DFT results

* vitreous TiSi$_{2}$O$_{6}$, one He atom, at one cell's bottleneck, in a ring of 1 Ti, 7 Si and 8 O atoms, centred 1.73 Å from the nearest atom of the undisturbed glass, closest contact He to O 2.40 Å, at the transition state: r2SCAN+rVV10 (remark: a learned potential made the glass) Bader charge of He -0.02 e, largest displacement of an atom of the glass 0.97 Å, strain energy of the glass 0.08 eV
* one additional He atom incorporated in an amorphous Ti$_{37}$Al$_{27}$C$_{36}$ matrix, in one cell, at the highest saddle of the easiest endless path, with nearby atoms Ti 1.80, Al 2.16, Al 2.36 Å away: r²SCAN (remark: a learned potential made the glass) Bader charge of He -0.16 e, rough partial volume of He 8.9 Å³, largest displacement of a host atom (one of Al) 0.61 Å
* vitreous Y$_{2}$O$_{3}$, one He atom, site of lowest insertion energy in one supercell, nearest atom of the unperturbed glass 2.43 Å from its center, tightest contact He–Y 2.46 Å, thermal motion neglected: r2SCAN+rVV10 (remark: a learned potential made the glass) Bader charge of He -0.04 e, largest displacement of an atom of the glass 0.09 Å, strain energy of the glass 0.01 eV
* RuSi (space group No. 221), He bound to the Si vacancy, He coordinated by 8 Ru and 6 Si: r²SCAN Bader charge of He -0.09 e, Bader volume of He 4.8 Å³